First-principles data

r2SCAN+rVV10 predicts that the reaction HfCp(NMe2)3 → Hf(C5H5)(NMe2)2* + NMe2* (opening one of the surface's Si-O bonds; HfCp(NMe2)3 = (cyclopentadienyl)tris(dimethylamido)hafnium) on amorphous SiO2 after drying, with exposed, strained Si and a free OH coverage of 1.4 per nm² (1.45 nm² cell) (remark: an unconfirmed saddle; one patch of a glass that a learned potential made; the slab has a lower form) has a d_TS(Hf–O) of the bond formed in the reaction of 2.36 angstrom, a d_TS(N–Si) of the bond formed in the reaction of 1.80 angstrom, a d_TS(Hf–N) of the bond cleaved in the reaction of 2.44 angstrom, a d_TS(O–Si) of the bond cleaved in the reaction of 2.16 angstrom and a lower bound on the imaginary frequency of the transition state of 87 1/cm.